Crystal	Symmetry	System	Functional	Remark	Volume [Å³/atom]
Ga5N2PSb2	R3m	at 2.5 GPa	BEEF-vdW	-	20.0
NbMo2CrN4	P3m1	P3m1 order with 14% unlike pairs	DFT-r2SCAN	-	9.7
Co4In3Ni3	P3m1	-	DFT-HSE06	doubtful: it relaxed to a cell whose proportions differ from the given one's by over 8%	15.7
PbTi2SiO6	Fm-3m, No. 225	at 8 GPa	SevenNet-0 (machine-learned potential)	-	11.5